Simulation summary

Calculations on the etch step (*O)3SiCl + Cl2(g) → (*O)2SiCl2 + *OCl (Cl2 breaking the Si-O back bond) on a-SiO$_2$ surface with OH coverage of 4.1 nm⁻² (scission of the 1.64 Å bond at the Si with starting bonds Si-O 1.61, 1.63, 1.64 Å and Si-Cl 2.01 Å, in-plane cell area 1.45 nm²) with r²SCAN+rVV10 (remark: one patch of a glass that a learned potential made; one site of one small amorphous model; the surface is metastable, as it has a lower form) yield an E$_{HOMO}$ − E$_{vac}$ of the slab before reaction of -7.85 eV, a position of the slab's lowest empty level prior to reaction, with the vacuum level set to zero of -1.73 eV and a change in surface-normal dipole per cell with products adsorbed vs. the pre-reaction surface (outward positive) of 0.03 e Å.

With r²SCAN+rVV10, we obtain for an inhibitor layer of butyltrihydroxysilane (bound by Si(nBu)(OH)3 + NH2* → SiC4H11O3* + NH3) on amorphous Si$_3$N$_4$ with surface densities of 4.3 NH$_2$ and 4.3 NH per nm² (1.16 nm² supercell, coverage of 0.9 molecules/nm²) (remark: one patch of a glass that a learned potential made; the slab has a lower form) a slab HOMO energy vs. vacuum of -5.06 eV and an energy of the slab's lowest empty electronic level with the vacuum level at zero of -1.01 eV.